Calculations on TbSb (Fm-3m) with DFT-PBE (remark: 4f moments left out) yield a net magnetic moment of 0.00 μB/atom.

Calculations on orthorhombic Mn2C (No. 60) with DFT-r2SCAN yield a net magnetic moment of 1.78 μB/atom.

With DFT-r2SCAN, we obtain for rhombohedral MgAgF3 (No. 167) a net magnetic moment of 0.00 μB/atom.

Calculations on rhombohedral TiZrPb2O6 (No. 160) with vdW-DF-cx yield a net magnetic moment of 0.00 μB/atom.